[PBEsol] ordered Al0.5In0.5N [Cm]: mean atomic volume = 13 Å^3/atom